- Cd3STe2 (#44), biaxially strained by -3% in the (001) plane: DD-RSH-CAM theoretical minimum vertical band gap 1.564 eV
- ordered Sb2S0.5Se0.5Te2 (#6): HISS theoretical minimum vertical band gap 0.882 eV
- rutile tin(IV) oxide (#136), biaxially strained by -2.4% in the (100) plane: r²SCAN0 theoretical minimum vertical band gap 4.701 eV, energy relative to the unstrained structure 13.82 meV per atom, average in-plane stress (tensile positive) -7.842 GPa [lab value: unstrained SnO2 (P42/mnm): band gap 3.6 eV (bulk)]
- Sr3Mg2Cu2As4 (#164): WC theoretical minimum vertical band gap 0.340 eV